Relaxed structures from a DFT study of these cases:
- H2 adsorbed on amorphous Ta2O5 with 4.7 OH per nm², carrying the product of O-H* + Mo(PhEt)2 → O-Mo(PhEt)(PhEt·H)*
- the reaction Mo(PhEt)(PhEt·H)* + H2 → MoH(PhEt)* + PhEt·H2 on amorphous Ta2O5 with 4.7 OH per nm², carrying the product of O-H* + Mo(PhEt)2 → O-Mo(PhEt)(PhEt·H)*
- the reaction Mo(PhEt)(PhEt·H)* + H2 → MoH(PhEt)(PhEt·H)* + H* (with that H on an atom that held the fragment) on amorphous Ta2O5 with 4.7 OH per nm², carrying the product of O-H* + Mo(PhEt)2 → O-Mo(PhEt)(PhEt·H)*

They can include metastable forms and reference structures, such as a clean host or a free molecule. Learned potentials proposed many of the starting structures, and made any amorphous part.

A slab (C16H32MoO66Ta24), relaxed in r2SCAN+rVV10 with the first 49 atoms held:
139
Lattice="11.1278 0 0 -0.443 11.4116 0 0 0 30" pbc="T T F"
H 3.724 9.519 6
H 2.882 7.387 6.176
O 2.842 9.295 6.318
O 2.924 6.495 6.567
H 0.595 9.244 6.573
H 1.854 0.684 7.546
O 0.745 9.534 7.479
H 6.773 5.905 7.679
O 9.882 7.999 7.74
O 7.698 6.181 7.752
O 4.599 10.292 7.785
O 2.536 0.328 8.125
O 4.84 5.154 8.054
Ta 2.679 9.712 8.248
Ta 3.183 6.081 8.387
O 7.596 0.341 8.471
O 9.711 10.951 8.577
H 5.228 4.592 8.747
O 1.61 5.16 8.701
O 10.525 2.332 8.774
O 10.202 5.142 8.752
Ta 9.133 6.652 8.841
O 3.209 7.957 8.753
Ta 5.841 0.005 9.033
O 1.934 2.64 8.963
Ta 10.502 9.309 9.037
O 4.866 1.625 9.154
Ta 9.224 1.087 9.33
Ta 0.372 3.85 9.551
O 7.918 2.576 9.663
O 1.227 9.526 9.707
Ta 3.028 1.444 9.814
O 8.508 8.423 9.819
O 3.427 10.754 9.916
O -0.254 7.551 10.128
O 3.652 5.792 10.381
O 8.093 5.994 10.474
O 5.946 4.169 10.618
O 5.814 10.594 10.649
Ta 7.89 4.029 10.814
O 9.86 3.814 10.904
O 9.649 0.663 11.041
O 5.704 8.032 10.97
O 10.435 9.963 11.014
O 1.763 1.004 11.234
O 3.557 2.826 11.165
O 1.224 3.877 11.188
Ta 7.494 7.897 11.373
O 2.809 8.551 11.393
Ta 4.327 4.611 11.548
Ta 0.808 8.429 11.545
Ta 4.379 9.511 11.613
Ta 0.222 0.005 12.211
O 1.226 6.759 12.4
O -0.031 2.039 12.545
O 7.682 9.363 12.512
O 3.757 11.189 12.517
O 8.016 3.528 12.594
Ta 1.961 2.704 12.718
O 10.206 8.086 12.707
O 0.956 9.976 12.749
O 5.378 5.519 12.876
Ta 10.055 3.6 12.966
O 2.93 4.587 12.951
O 9.989 5.433 13.004
O 7.718 6.812 13.012
O 4.821 8.981 13.343
O 9.6 11.212 13.629
O 3.568 2.264 13.685
O 1.615 0.867 13.769
O 0.807 3.912 13.849
Ta 1.749 5.828 14.004
Ta 3.474 0.351 14.093
Ta 9.659 7.029 14.092
O 6.619 11.329 14.138
O 3.076 7.131 14.214
Ta 8.138 10.232 14.186
Ta 6.499 5.936 14.312
O 9.435 3.161 14.747
O 0.162 6.671 14.916
H -0.211 10.007 14.948
O 8.761 8.535 15.019
O 2.886 10.026 15
Ta 4.006 8.513 15.137
O 6.297 4.268 15.249
O 8.346 5.676 15.176
O 5.684 7.239 15.25
O 4.83 0.744 15.442
Ta 8.034 3.751 15.846
O 2.342 5.27 15.818
H 10.603 0.856 15.854
Ta 6.564 0.302 16.049
C -0.161 10.252 15.998
O 5.39 9.678 16.147
O 7.868 10.645 16.141
O 7.412 2.004 16.192
H 1.912 4.536 16.266
C 0.051 0.167 16.461
H 0.816 8.396 16.517
H 6.102 9.114 16.481
H 3.042 6.811 16.726
O 3.373 7.731 16.765
C 0.508 9.36 16.902
H 7.179 7.41 17.103
Mo 9.299 9.422 17.208
H 9.46 6.45 17.537
O 8.563 4.155 17.621
C 0.552 0.571 17.674
C 7.855 7.925 17.773
O 6.219 0.29 17.947
C 1.307 9.937 17.95
H 0.3 1.563 18.041
C 9.132 7.352 18.04
H 3.796 1.394 18.098
H 8.341 3.617 18.385
H 0.686 6.97 18.378
H 2.094 9.33 18.383
H 5.154 11.143 18.415
C 1.102 11.215 18.371
H 6.409 9.368 18.506
H 2.479 2.458 18.582
C 7.311 8.865 18.844
C 3.15 1.671 18.933
C 10.02 7.998 18.932
C 8.43 9.88 19.102
C 0.184 7.317 19.287
C 2.361 0.463 19.446
C 9.694 9.295 19.409
H 8.175 10.867 19.467
H 3.775 2.098 19.72
H 10.411 5.391 19.719
H 0.855 8.024 19.775
H 7.068 8.316 19.767
H 10.475 9.865 19.904
H 2.601 11.134 19.873
C -0.073 6.124 20.21
H 1.706 0.786 20.265
H 0.864 5.633 20.477
H 10.56 6.44 21.131

A slab (C8H24MoO66Ta24), relaxed in r2SCAN+rVV10 with the first 49 atoms held:
123
Lattice="11.1278 0 0 -0.443 11.4116 0 0 0 30" pbc="T T F"
H 3.724 9.519 6
H 2.882 7.387 6.176
O 2.842 9.295 6.318
O 2.924 6.495 6.567
H 0.595 9.244 6.573
H 1.854 0.684 7.546
O 0.745 9.534 7.479
H 6.773 5.905 7.679
O 9.882 7.999 7.74
O 7.698 6.181 7.752
O 4.599 10.292 7.785
O 2.536 0.328 8.125
O 4.84 5.154 8.054
Ta 2.679 9.712 8.248
Ta 3.183 6.081 8.387
O 7.596 0.341 8.471
O 9.711 10.951 8.577
H 5.228 4.592 8.747
O 1.61 5.16 8.701
O 10.525 2.332 8.774
O 10.202 5.142 8.752
Ta 9.133 6.652 8.841
O 3.209 7.957 8.753
Ta 5.841 0.005 9.033
O 1.934 2.64 8.963
Ta 10.502 9.309 9.037
O 4.866 1.625 9.154
Ta 9.224 1.087 9.33
Ta 0.372 3.85 9.551
O 7.918 2.576 9.663
O 1.227 9.526 9.707
Ta 3.028 1.444 9.814
O 8.508 8.423 9.819
O 3.427 10.754 9.916
O -0.254 7.551 10.128
O 3.652 5.792 10.381
O 8.093 5.994 10.474
O 5.946 4.169 10.618
O 5.814 10.594 10.649
Ta 7.89 4.029 10.814
O 9.86 3.814 10.904
O 9.649 0.663 11.041
O 5.704 8.032 10.97
O 10.435 9.963 11.014
O 1.763 1.004 11.234
O 3.557 2.826 11.165
O 1.224 3.877 11.188
Ta 7.494 7.897 11.373
O 2.809 8.551 11.393
Ta 4.326 4.611 11.548
Ta 0.814 8.433 11.549
Ta 4.384 9.506 11.606
Ta 0.223 0 12.214
O 1.221 6.757 12.404
O -0.039 2.038 12.535
O 7.715 9.365 12.497
O 3.748 11.181 12.503
O 8.014 3.517 12.591
Ta 1.958 2.702 12.711
O 0.991 9.989 12.73
O 10.231 8.119 12.773
O 5.359 5.528 12.88
Ta 10.05 3.586 12.966
O 2.924 4.577 12.952
O 9.974 5.434 12.972
O 7.711 6.777 12.979
O 4.82 8.984 13.342
O 3.56 2.244 13.675
O 9.661 11.187 13.659
O 1.595 0.87 13.776
O 0.794 3.911 13.844
Ta 1.739 5.817 14.006
Ta 3.443 0.327 14.071
Ta 9.646 6.983 14.076
O 6.645 11.299 14.126
O 3.052 7.143 14.215
Ta 8.187 10.206 14.205
Ta 6.492 5.944 14.308
O 9.422 3.152 14.74
O 0.143 6.606 14.923
O 8.516 8.397 14.949
O 2.851 10.02 15.02
Ta 3.994 8.512 15.123
O 6.278 4.268 15.236
O 8.337 5.647 15.162
O 5.677 7.238 15.251
O 4.807 0.732 15.414
H 10.396 9.742 15.581
Ta 8.01 3.74 15.832
O 2.374 5.263 15.807
Ta 6.537 0.299 16.003
O 5.38 9.679 16.136
O 7.856 10.659 16.142
O 7.383 1.996 16.181
H -0.236 9.206 16.174
H 1.975 4.513 16.256
H 6.08 9.096 16.455
H 3.129 6.793 16.728
O 3.45 7.715 16.772
Mo 9.26 9.314 16.871
H 9.974 6.425 17.434
H 7.526 7.052 17.382
H 1.068 7.191 17.528
O 8.506 4.191 17.607
C 8.257 7.719 17.821
O 6.251 0.238 17.921
C 9.628 7.338 17.905
H 1.522 8.74 18.194
H 5.222 11.02 18.344
H 8.367 3.613 18.362
C 0.91 7.855 18.379
C 10.588 8.234 18.431
H 6.809 9.174 18.587
C 7.801 8.789 18.821
C 8.843 9.927 18.847
C 10.204 9.528 18.894
H -0.144 10.23 19.163
H 8.519 10.91 19.161
H 2.425 6.91 19.597
C 1.367 7.17 19.665
H 0.8 6.254 19.844
H 7.764 8.332 19.82
H 1.23 7.821 20.531

A slab (C16H34MoO66Ta24), relaxed in r2SCAN+rVV10 with the first 49 atoms held:
141
Lattice="11.1278 0 0 -0.443 11.4116 0 0 0 30" pbc="T T F"
H 3.724 9.519 6
H 2.882 7.387 6.176
O 2.842 9.295 6.318
O 2.924 6.495 6.567
H 0.595 9.244 6.573
H 1.854 0.684 7.546
O 0.745 9.534 7.479
H 6.773 5.905 7.679
O 9.882 7.999 7.74
O 7.698 6.181 7.752
O 4.599 10.292 7.785
O 2.536 0.328 8.125
O 4.84 5.154 8.054
Ta 2.679 9.712 8.248
Ta 3.183 6.081 8.387
O 7.596 0.341 8.471
O 9.711 10.951 8.577
H 5.228 4.592 8.747
O 1.61 5.16 8.701
O 10.525 2.332 8.774
O 10.202 5.142 8.752
Ta 9.133 6.652 8.841
O 3.209 7.957 8.753
Ta 5.841 0.005 9.033
O 1.934 2.64 8.963
Ta 10.502 9.309 9.037
O 4.866 1.625 9.154
Ta 9.224 1.087 9.33
Ta 0.372 3.85 9.551
O 7.918 2.576 9.663
O 1.227 9.526 9.707
Ta 3.028 1.444 9.814
O 8.508 8.423 9.819
O 3.427 10.754 9.916
O -0.254 7.551 10.128
O 3.652 5.792 10.381
O 8.093 5.994 10.474
O 5.946 4.169 10.618
O 5.814 10.594 10.649
Ta 7.89 4.029 10.814
O 9.86 3.814 10.904
O 9.649 0.663 11.041
O 5.704 8.032 10.97
O 10.435 9.963 11.014
O 1.763 1.004 11.234
O 3.557 2.826 11.165
O 1.224 3.877 11.188
Ta 7.494 7.897 11.373
O 2.809 8.551 11.393
Ta 4.325 4.611 11.547
Ta 0.809 8.427 11.544
Ta 4.378 9.512 11.62
Ta 0.226 0 12.213
O 1.225 6.759 12.402
O -0.031 2.036 12.547
O 7.682 9.356 12.528
O 3.766 11.191 12.534
O 8.016 3.533 12.594
Ta 1.965 2.7 12.715
O 10.191 8.074 12.689
O 0.945 9.962 12.757
O 5.379 5.522 12.869
Ta 10.055 3.596 12.965
O 2.93 4.589 12.95
O 10.004 5.427 13.015
O 7.72 6.814 13.017
O 4.813 8.975 13.348
O 9.608 11.211 13.64
O 1.629 0.856 13.728
O 3.563 2.271 13.704
O 0.811 3.901 13.855
Ta 1.745 5.824 14.004
Ta 3.48 0.355 14.11
Ta 9.663 7.034 14.09
O 3.076 7.119 14.219
Ta 8.147 10.231 14.197
O 6.62 11.32 14.151
Ta 6.495 5.929 14.308
O 9.426 3.143 14.741
O 0.165 6.687 14.919
O 2.873 10.02 14.997
Ta 3.992 8.51 15.146
O 8.836 8.563 15.051
H -0.342 10.061 15.133
O 6.293 4.259 15.241
O 8.344 5.668 15.168
O 5.674 7.229 15.246
O 4.827 0.738 15.469
H 0.041 1.106 15.561
Ta 8.028 3.738 15.839
O 2.329 5.262 15.822
Ta 6.567 0.286 16.061
C -0.142 10.433 16.127
O 7.853 10.627 16.144
O 7.397 2 16.217
O 5.378 9.663 16.161
C 0.503 0.437 16.274
H 1.911 4.512 16.253
H 6.096 9.105 16.494
H 3.015 6.812 16.729
H 0.72 8.539 16.717
O 3.342 7.733 16.768
H 7.212 7.292 16.945
C 0.481 9.542 17.05
H 9.547 6.434 17.224
C 1.273 0.928 17.287
Mo 9.243 9.439 17.345
H 1.399 2 17.385
O 8.568 4.149 17.61
C 7.858 7.745 17.683
H 9.713 11.304 17.699
C 9.162 7.218 17.865
O 6.303 0.215 17.974
H 4.075 1.783 17.96
H 0.734 6.905 18.124
C 1.311 10.112 18.071
C 1.925 0.052 18.211
H 9.104 11.132 18.182
H 8.379 3.586 18.365
H 5.307 10.986 18.425
H 6.316 8.94 18.621
H 1.89 9.441 18.696
H 2.879 2.747 18.833
C 10.037 7.775 18.825
C 3.556 1.895 18.913
C 7.247 8.439 18.893
C 0.237 7.121 19.075
C 2.811 0.617 19.293
H 10.567 5.115 19.285
C 8.297 9.459 19.296
C 9.627 8.955 19.496
H 0.886 7.796 19.635
H 3.082 11.252 19.59
H 4.3 2.143 19.672
H 7.014 7.732 19.706
H 7.982 10.338 19.846
C 0.058 5.814 19.852
H 1.024 5.343 20.04
H 10.355 9.489 20.099
H 2.207 0.812 20.189
H 10.699 5.992 20.813

A slab (C16H34MoO66Ta24), relaxed in r2SCAN+rVV10 with the first 49 atoms held:
141
Lattice="11.1278 0 0 -0.443 11.4116 0 0 0 30" pbc="T T F"
H 3.724 9.519 6
H 2.882 7.387 6.176
O 2.842 9.295 6.318
O 2.924 6.495 6.567
H 0.595 9.244 6.573
H 1.854 0.684 7.546
O 0.745 9.534 7.479
H 6.773 5.905 7.679
O 9.882 7.999 7.74
O 7.698 6.181 7.752
O 4.599 10.292 7.785
O 2.536 0.328 8.125
O 4.84 5.154 8.054
Ta 2.679 9.712 8.248
Ta 3.183 6.081 8.387
O 7.596 0.341 8.471
O 9.711 10.951 8.577
H 5.228 4.592 8.747
O 1.61 5.16 8.701
O 10.525 2.332 8.774
O 10.202 5.142 8.752
Ta 9.133 6.652 8.841
O 3.209 7.957 8.753
Ta 5.841 0.005 9.033
O 1.934 2.64 8.963
Ta 10.502 9.309 9.037
O 4.866 1.625 9.154
Ta 9.224 1.087 9.33
Ta 0.372 3.85 9.551
O 7.918 2.576 9.663
O 1.227 9.526 9.707
Ta 3.028 1.444 9.814
O 8.508 8.423 9.819
O 3.427 10.754 9.916
O -0.254 7.551 10.128
O 3.652 5.792 10.381
O 8.093 5.994 10.474
O 5.946 4.169 10.618
O 5.814 10.594 10.649
Ta 7.89 4.029 10.814
O 9.86 3.814 10.904
O 9.649 0.663 11.041
O 5.704 8.032 10.97
O 10.435 9.963 11.014
O 1.763 1.004 11.234
O 3.557 2.826 11.165
O 1.224 3.877 11.188
Ta 7.494 7.897 11.373
O 2.809 8.551 11.393
Ta 4.325 4.611 11.547
Ta 0.809 8.428 11.545
Ta 4.378 9.512 11.621
Ta 0.225 0.001 12.213
O 1.225 6.76 12.404
O -0.032 2.037 12.545
O 7.684 9.355 12.529
O 3.765 11.189 12.536
O 8.015 3.533 12.595
Ta 1.965 2.699 12.714
O 10.192 8.075 12.692
O 0.946 9.963 12.756
O 5.379 5.525 12.866
Ta 10.055 3.595 12.966
O 2.932 4.587 12.952
O 10.003 5.427 13.013
O 7.721 6.813 13.016
O 4.814 8.974 13.347
O 9.611 11.211 13.644
O 1.626 0.856 13.725
O 3.562 2.268 13.705
O 0.811 3.901 13.854
Ta 1.746 5.823 14.004
Ta 3.476 0.352 14.111
Ta 9.663 7.032 14.089
O 6.621 11.318 14.149
O 3.08 7.114 14.217
Ta 8.149 10.23 14.198
Ta 6.496 5.929 14.306
O 9.428 3.145 14.743
O 0.163 6.683 14.92
O 2.874 10.015 14.996
Ta 3.995 8.507 15.146
O 8.835 8.56 15.054
H -0.34 10.047 15.124
O 6.29 4.258 15.236
O 8.343 5.666 15.166
O 5.677 7.229 15.244
O 4.825 0.735 15.469
H 0.117 1.083 15.585
Ta 8.023 3.736 15.836
O 2.32 5.266 15.827
Ta 6.566 0.284 16.058
C -0.125 10.397 16.123
O 7.855 10.626 16.143
O 7.395 1.997 16.208
O 5.379 9.661 16.162
C 0.563 0.392 16.288
H 1.869 4.544 16.272
H 6.098 9.105 16.494
H 3.015 6.805 16.723
H 0.683 8.471 16.686
O 3.348 7.724 16.766
H 7.183 7.298 16.954
C 0.476 9.477 17.032
H 9.51 6.424 17.238
C 1.356 0.848 17.3
Mo 9.238 9.43 17.34
H 1.523 1.913 17.404
O 8.545 4.15 17.612
C 7.833 7.751 17.689
H 9.743 11.287 17.69
C 9.133 7.215 17.874
O 6.311 0.22 17.972
H 4.067 1.774 18.022
C 1.327 10.01 18.056
H 0.711 6.886 18.158
H 9.122 11.132 18.164
C 1.54 11.353 18.212
H 8.339 3.592 18.367
H 5.317 10.994 18.431
H 6.301 8.964 18.62
H 1.892 9.314 18.665
C 10.009 7.765 18.836
C 7.228 8.458 18.895
C 3.579 1.789 18.997
H 2.866 2.616 19.009
C 0.198 7.094 19.102
C 2.896 0.457 19.298
H 10.509 5.091 19.268
C 8.288 9.472 19.287
C 9.611 8.955 19.497
H 3.205 11.098 19.503
H 4.34 2.005 19.748
H 0.842 7.755 19.683
H 6.99 7.758 19.714
H 7.981 10.36 19.829
C -0.011 5.78 19.858
H 0.948 5.3 20.066
H 10.343 9.484 20.099
H 2.325 0.554 20.23
H 10.608 5.95 20.809

A slab (C16H32MoO66Ta24), relaxed in r2SCAN+rVV10 with the first 49 atoms held:
139
Lattice="11.1278 0 0 -0.443 11.4116 0 0 0 30" pbc="T T F"
H 3.724 9.519 6
H 2.882 7.387 6.176
O 2.842 9.295 6.318
O 2.924 6.495 6.567
H 0.595 9.244 6.573
H 1.854 0.684 7.546
O 0.745 9.534 7.479
H 6.773 5.905 7.679
O 9.882 7.999 7.74
O 7.698 6.181 7.752
O 4.599 10.292 7.785
O 2.536 0.328 8.125
O 4.84 5.154 8.054
Ta 2.679 9.712 8.248
Ta 3.183 6.081 8.387
O 7.596 0.341 8.471
O 9.711 10.951 8.577
H 5.228 4.592 8.747
O 1.61 5.16 8.701
O 10.525 2.332 8.774
O 10.202 5.142 8.752
Ta 9.133 6.652 8.841
O 3.209 7.957 8.753
Ta 5.841 0.005 9.033
O 1.934 2.64 8.963
Ta 10.502 9.309 9.037
O 4.866 1.625 9.154
Ta 9.224 1.087 9.33
Ta 0.372 3.85 9.551
O 7.918 2.576 9.663
O 1.227 9.526 9.707
Ta 3.028 1.444 9.814
O 8.508 8.423 9.819
O 3.427 10.754 9.916
O -0.254 7.551 10.128
O 3.652 5.792 10.381
O 8.093 5.994 10.474
O 5.946 4.169 10.618
O 5.814 10.594 10.649
Ta 7.89 4.029 10.814
O 9.86 3.814 10.904
O 9.649 0.663 11.041
O 5.704 8.032 10.97
O 10.435 9.963 11.014
O 1.763 1.004 11.234
O 3.557 2.826 11.165
O 1.224 3.877 11.188
Ta 7.494 7.897 11.373
O 2.809 8.551 11.393
Ta 4.327 4.611 11.548
Ta 0.809 8.429 11.546
Ta 4.379 9.511 11.613
Ta 0.221 0.004 12.213
O 1.226 6.757 12.396
O -0.032 2.039 12.545
O 7.684 9.362 12.513
O 3.754 11.189 12.514
O 8.017 3.53 12.594
Ta 1.96 2.704 12.716
O 10.211 8.089 12.716
O 0.959 9.978 12.748
O 2.93 4.587 12.948
O 5.379 5.52 12.876
Ta 10.057 3.602 12.965
O 9.988 5.436 13.005
O 7.72 6.813 13.013
O 4.822 8.986 13.343
O 9.601 11.207 13.631
O 3.566 2.264 13.684
O 1.612 0.867 13.77
O 0.807 3.913 13.847
Ta 1.751 5.828 14.001
Ta 3.47 0.351 14.089
Ta 9.661 7.029 14.097
O 6.622 11.329 14.135
O 3.07 7.141 14.21
Ta 8.137 10.229 14.188
Ta 6.499 5.938 14.313
O 9.438 3.161 14.745
O 0.167 6.666 14.919
O 8.757 8.531 15.026
H -0.21 9.993 14.956
O 2.883 10.028 15.002
Ta 4.004 8.516 15.137
O 6.299 4.269 15.25
O 8.347 5.678 15.178
O 5.68 7.24 15.248
O 4.829 0.747 15.434
H 10.572 0.837 15.849
Ta 8.037 3.752 15.844
O 2.371 5.259 15.799
Ta 6.561 0.305 16.045
C -0.169 10.243 16.006
O 5.387 9.684 16.147
O 7.863 10.646 16.143
O 7.415 2.005 16.186
H 1.956 4.525 16.259
C 0.023 0.156 16.462
H 0.831 8.406 16.536
H 6.098 9.121 16.485
H 3.051 6.811 16.729
O 3.373 7.734 16.765
C 0.504 9.363 16.92
H 7.127 7.446 17.137
Mo 9.286 9.426 17.216
H 0.696 6.466 17.532
O 8.576 4.152 17.617
H 9.361 6.445 17.614
C 0.509 0.57 17.678
C 7.806 7.968 17.8
O 6.203 0.316 17.94
H 0.239 1.559 18.041
C 1.302 9.96 17.958
H 3.757 1.44 18.086
C 9.063 7.365 18.098
H 8.383 3.599 18.379
H 2.114 9.377 18.378
C 1.075 11.236 18.377
H 5.125 11.187 18.413
H 2.415 2.487 18.538
H 6.379 9.444 18.501
H -0.115 5.334 18.611
C 0.582 6.175 18.577
C 3.099 1.721 18.91
H 1.551 5.822 18.934
C 7.27 8.931 18.853
C 9.955 8.006 18.987
C 8.403 9.929 19.094
C 2.328 0.508 19.44
C 0.098 7.337 19.435
C 9.657 9.329 19.415
H 8.168 10.931 19.431
H 0.883 8.088 19.534
H 3.706 2.175 19.695
H 7.011 8.4 19.784
H 10.446 9.895 19.903
H 2.579 11.194 19.875
H 1.67 0.833 20.257
H -0.089 6.977 20.455
